First-principles data

With DFT-r2SCAN, we obtain for an In atom (bonded to 5 O and 1 H; to 6 O without the defect; 1.97 Å from the defect) at an O vacancy holding one H (charge +1; as H on metal; the missing O was bonded to 2 In and 1 Ga; nearest metals Ga at 1.7 Å, In at 2.2 Å, In at 2.3 Å, Zn at 2.7 Å and Zn at 3.5 Å) in amorphous In-Ga-Zn oxide (In:Ga:Zn = 4:2:3) (remark: such values missed their lab check, which had only other elements; a learned potential made the glass) an indium-115 quadrupolar coupling C_Q of 158 MHz and a quadrupole asymmetry parameter η of 0.57. With ωB97M-V with measured sublimation enthalpies, we obtain for the reaction Ru(acac)2(CO)2(g) → Ru(s) + 3 C2H2(g) + 6 CO(g) + 4 H2(g) (acac: acetylacetonate) (remark: this method missed its lab check) a ΔH_rxn(298 K) of 11.78 eV.